DFT results

Ag$_{2}$Hg in I4/mmm / PBE / mean density of states in a window of roughly ±0.2 eV centred on E$_{F}$: 0.287 states/eV per atom / mean magnitude of the group velocity on the Fermi surface: 11.87 10⁵ m/s / relative energy E$_{rel}$ (reference: P6/mmm structure): -56.99 meV atom⁻¹